{"compound": "amorphous SiO2 with 4.1 OH/nm²", "system": "band of the bend of CH bonded to two C and Ru (mixed with the C-C stretch of CH bonded to two C and Ru; the highest in wavenumber of 4 such; 2 modes per cell) at the reacting site before the step O-H* + O-Ru(C5H5)* → (O)2Ru* + CpH (earlier: RuCp2 binds at O-H and loses Cp as CpH), A_cell = 1.5 nm²", "method": "r²SCAN+rVV10", "remark": "one small patch, and a learned potential made the glass", "portion of the band attributable to the stated motion [%]": 59}
{"compound": "pristine NiAl(110)", "system": "ordered monolayer of the thiol C11H22S (R-SH → RS* + ½ H2, R = undec-10-enyl)", "method": "BEEF-vdW on rev-vdW-DF2 geometries", "remark": "this kind of calculation missed its lab check", "surface coverage giving the lowest energy per molecule, out of 3.46 and 4.33 [molecules/nm²]": 3.46}
{"compound": "amorphous oxide with a metal composition of In:Ga:Zn = 3:1:1", "system": "Ga atom (bonded to 4 O at 1.81 to 1.95 Å), quenched, defect-free, sample ID 6", "method": "r²SCAN with semicore states", "remark": "such values missed their lab check; a learned potential made the glass", "nuclear quadrupole coupling constant C_Q of ⁷¹Ga [MHz]": 24.8}
{"compound": "reaction Al(CH3O)(CH3)* → Al(CH3)* + CH3O* on Al-terminated D0₂₃-ZrAl3(110)", "method": "optB88-vdW//rev-vdW-DF2", "remark": "the same calculation in rev-vdW-DF2 missed its lab check", "intrinsic activation energy of the surface step, from the adsorbed reactant [eV]": 0.61}
{"compound": "bare Pt(111) substrate", "system": "ordered monolayer of the sulfonic acid C8H18O3S (R-SO3H → RSO3* + ½ H2, R = octyl), coverage 3.75 molecules nm⁻², 1 per surface cell", "method": "rev-vdW-DF2", "remark": "not checked against measurements", "energy change per molecule on reaction of the gas with the uncoated surface (negative if energy is released) [eV]": -1.05, "energy change per unit area on reaction of the gas with the uncoated surface (negative if energy is released) [eV/nm²]": -3.9, "bare-surface work function Φ0 [eV]": 5.99}
{"compound": "cubic gallium(III) arsenide", "system": "Ga monovacancy adjacent to a Se atom occupying an As lattice site (V(Ga)–Se(As)), charge 0, spin 1, about Cs symmetry, nucleus: Se with 3 Ga at 2.47 to 2.48 Å, part of the defect, 3.89 Å from the atom with the most spin", "method": "DFT-HSE06", "remark": "the ground state is unsure", "integrated spin magnetization in the atom's Voronoi volume [electrons]": 0.015, "p-orbital spin population in the atom's PAW sphere [electrons]": 0.008, "d-orbital spin population in the atom's PAW sphere [electrons]": 0.001}
{"compound": "cubic Ga7AlAs8", "space_group": "F-43m, cubic", "system": "Te atom occupying an As lattice site (Te(As)), ordered alloy, 16e site, 4 Ga neighbours at a mean 2.46 Å", "method": "DFT-r2SCAN", "net atomic charge of Te from Bader analysis, defect charge state +1 [e]": -0.55}
{"compound": "amorphous oxide of Ga and Zn in the atomic ratio 1:1", "system": "Ga atom (with a share of the trapped electrons; neighbours O at 1.85, 1.86 and 2.13 Å; nearest metal Ga at 2.41 Å; 2.76 Å from the defect) at interstitial H (charge -1; as a hydroxyl; nearest metals Zn at 2.2 Å, Zn at 2.5 Å, Ga at 2.7 Å, Ga at 2.8 Å and Ga at 3.0 Å)", "method": "HSE06 on r²SCAN geometries", "remark": "such values missed their lab check; a learned potential made the glass; metals trap two of the electrons", "nuclear quadrupole coupling constant C_Q of ⁷¹Ga [MHz]": 35.6, "electric-field-gradient (EFG) asymmetry η": 0.71}
{"compound": "dissociative electron attachment to gas-phase HfCl3(O2CH) yielding Cl⁻ and HfCl2(O2CH)", "method": "CCSD(T)//ωB97X-D3(BJ)", "remark": "not checked against measurements", "thermodynamic energy threshold E_thr at 0 K [eV]": 1.66}
{"compound": "F migration at Rh(110) (toward the bulk)", "system": "1.6 × 10¹⁴ F atoms/cm², from the preferred adsorption site to the preferred site up to 2.15 Å below the surface", "method": "rev-vdW-DF2", "remark": "not checked against measurements; the saddle leads to a state with a displaced host atom", "overall barrier height excluding zero-point energy [eV]": 4.71, "ΔZPE‡ [eV]": -0.01, "preexponential factor A at 300 °C [s⁻¹]": 1.9e+12}
{"compound": "cubic aluminium", "space_group": "Fm-3m, cubic", "system": "randomly distributed substitutional Ag on Al sites, 5.8 for every 100 atomic sites of the perfect crystal", "method": "DFT-PBEsol", "crystallographic density Dx [g/cm^3]": 3.24, "volumetric strain with respect to the ideal crystal with an equal number of sites (error bar of at least 0.5 percentage points) [%]": 0.1}
{"compound": "[WO2(C6H4O2)2]²⁻ dissolved in water", "system": "distorted octahedral, singlet, ligand bound by 4 phenolic O; ligand, in any protonation state: catecholate", "method": "B3LYP-D4/C-PCM with no outer waters", "largest harmonic wavenumber [cm⁻¹]": 3195}